First-principles data

r2SCAN+rVV10 gives the reaction O-Zr(NEtMe)3* + H → O-Zr(NEtMe)2(NMeCHMe)* + H2 (hydrogen abstraction by a radical; following O-H* + Zr(NEtMe)4 → O-Zr(NEtMe)3* + HNEtMe; the grafted Zr is bonded to one O and one OH of the surface) on hydroxylated α-cristobalite SiO<sub>2</sub>(101) (single silanols, 4.9 OH/nm²) (simulation cell of area 1.63 nm²) (remark: not checked against measurements) a reaction energy (from the separated reactants to the separated products) of -0.82 eV, a reaction energy (from the separated reactants to the adsorbed products, before desorption) of -0.85 eV and a desorption energy of the gaseous product of 0.03 eV.